Calculated properties

Crystal & System & Method & Remark & O–H bond length in the adsorbate [Å] \\
\hline
CH3CHOH adsorbed on Mo(110) precovered with 5.3 I per nm² & 1.12 nm² cell & rev-vdW-DF2 & the layer rearranges into a higher form than its reference, and a lower one may exist & 0.98 \\